{"formula": "otherwise clean Si(001)-2×1 at ε∥ = +3.0%", "case": "reaction SiH2* → SiH* + H* (decomposition of an adsorbed fragment; the group's H moves to a surface Si atom that is two bonds from its site) bridging the two atoms of one dimer (Si and Si), 2.51 nm² slab cell", "xc": "r²SCAN+rVV10", "remark": "this method missed its lab check on barriers; a bare dimer is flat rather than buckled in some state; on this stretched face a flat dimer may be lower; the path was followed in a higher electronic state", "activation barrier [eV]": 1.13, "reverse barrier [eV]": 1.10}
{"formula": "SiO2(101) surface (α-cristobalite) bearing 4.9 OH/nm² as single silanols", "case": "reaction O-Hf(NEtMe)3* → O-HfH(NEtMe)2* + MeN=CHMe (β-hydride elimination; following O-H* + Hf(NEtMe)4 → O-Hf(NEtMe)3* + HNEtMe; the grafted Hf is bonded to one O and one OH of the surface), 1.63 nm² slab cell", "xc": "RPBE//r²SCAN+rVV10", "remark": "not checked against measurements; the saddle may be that of another motion", "activation barrier [eV]": 1.61, "reverse barrier (from the adsorbed products) [eV]": 0.49, "overall barrier (largest rise from any state to a later one, desorption included) [eV]": 1.61}